## K3In2Br5 (space group I4/mmm, tetragonal)
DFT-r2SCAN results
m_e*: 0.36 m_e

## ordered Ba0.5Sr0.5Ag2SnS2Se2 (space group P2, monoclinic)
DFT-r2SCAN results
m_e*: 0.28 m_e

## Mg2AgInS4 (space group Cm, monoclinic)
LMBJ results
m_e*: 0.33 m_e

## NbIrPb (space group F-43m, cubic)
DFT-PBEsol results
m_e*: 0.23 m_e

## SrNiTeO6 (space group P312, trigonal)
DFT-PBEsol results
m_e*: 2.04 m_e

## Cd2ZnTe3 (space group C2)
GAM results
m_e*: 0.07 m_e

## CdAtCl (space group C2, monoclinic)
HISS+SOC results
m_e*: 0.29 m_e

## TeAsCl (space group P3m1, trigonal)
HISS results
m_e*: 0.21 m_e